PBEsol on r2SCAN geometries run on bare (100) face of W, one impact of a neutral 15 eV He atom, incident along the normal, on a line that passes 1.21 Å from W at the top and 1.58 Å from W at the top, slab at 0 K, at the moment of the greatest force on the projectile (remark: not checked against measurements; one trajectory, not a mean) finished: potential energy change ΔE_pot from the resting slab and far-off projectile = 12.12 eV
r2SCAN+rVV10 on r2SCAN geometries run on Br-passivated 2×1 Si(100) surface with each dimer atom capped by a single Br, one impact of a neutral 25 eV Ar atom, incident along the normal, aimed at a point 0.1 Å from the highest atom, which is Br, on a line that passes 0.10 Å from Br 2.1 Å above the top and 0.70 Å from Si at the top, slab at 0 K, at the moment of the greatest force on the projectile (remark: not checked against measurements; one trajectory, not a mean) finished: potential energy change ΔE_pot from the resting slab and far-off projectile = 17.74 eV
PBEsol on r2SCAN geometries run on bare (111) face of Pt, one impact of a neutral 14.3 eV Xe atom, 45° off-normal incidence, aimed along a line 0.44 Å from one top-layer Pt atom and 1.89 Å from another, substrate temperature 0 K, at the instant of maximum force on the projectile (remark: not checked against measurements; one trajectory, not a mean) finished: potential energy change ΔE_pot from the resting slab and far-off projectile = 6.24 eV
r2SCAN run on graphite(0001), one impact of a neutral 5 eV Ar atom, incident at 60° from the normal, on a line that passes 1.38 Å from C at the top and 1.31 Å from C at the top, slab at 0 K, at the moment of the greatest force on the projectile (remark: not checked against measurements; one trajectory, not a mean) finished: potential energy change ΔE_pot from the resting slab and far-off projectile = 0.94 eV
r2SCAN+rVV10 on r2SCAN geometries run on amorphous SiO2 with 1.4 free OH per nm², one impact of a neutral 25 eV Ar atom, incident along the normal, on a line that passes 1.52 Å from O 3.6 Å below the top and 1.12 Å from O 6.3 Å below the top, slab at 0 K, at the moment of the greatest force on the projectile (remark: not checked against measurements; one trajectory, not a mean; a learned potential made the glass) finished: potential energy change ΔE_pot from the resting slab and far-off projectile = 14.92 eV
PBEsol on r2SCAN geometries run on bare (111) face of Cu, one impact of a neutral 25 eV H atom, normal incidence, aimed 0.1 Å from the topmost Cu atom, impact parameters 0.10 Å to top-layer Cu and 1.36 Å to Cu lying 2.1 Å below the top, slab temperature 0 K, at maximum force on the projectile (remark: not checked against measurements; the pseudopotentials make the closest collision's repulsion too high; one trajectory, not a mean; leaves out the loss to the electrons, which may be larger) finished: potential energy change ΔE_pot from the resting slab and far-off projectile = 24.28 eV
r2SCAN+rVV10 on r2SCAN geometries run on rearranged a-Si3N4 + F + NH system, one impact of a neutral 25 eV Ar atom, incident along the normal, aimed at a point 0.1 Å from the highest Si atom, on a line that passes 0.69 Å from F 0.6 Å above the top and 0.10 Å from Si 0.8 Å below the top, slab at 0 K, at the moment of the greatest force on the projectile (remark: not checked against measurements; one trajectory, not a mean; a learned potential made the glass) finished: potential energy change ΔE_pot from the resting slab and far-off projectile = 7.70 eV
r2SCAN+rVV10 on r2SCAN geometries run on HfO2(-111) (monoclinic, clean surface), one impact of a neutral 50 eV Ar atom, incident along the normal, on a line that passes 0.83 Å from O 1.0 Å below the top and 1.46 Å from Hf 1.5 Å below the top, slab at 0 K, at the moment of the greatest force on the projectile (remark: not checked against measurements; one trajectory, not a mean) finished: potential energy change ΔE_pot from the resting slab and far-off projectile = 22.34 eV